DFT results

Ti₂IrSi₂ (titanium iridium silicide) in C2/m, no. 12, (010)-oriented surface, t_film = 7.7 Å by PET-OMAD-S (machine-learned potential) → surface energy per unit area 2.36 J m⁻²
RbTlI₂ (rubidium thallium iodide) in R3̄m, no. 166, (101̄0)-oriented surface, t_film = 7.2 Å by optB88-vdW → ionisation energy 4.40 eV
Cu₂InAlTe₄ (copper indium aluminum telluride) in I4̄2m, no. 121, (100)-oriented surface, t_film = 12.2 Å by HSE06 hybrid DFT → theoretical smallest direct gap 1.489 eV
HfZr2TiN4 in C2/m by GGA-PBEsol → lowest ω_opt(Γ) (< 0 if imaginary) 145.2 cm^-1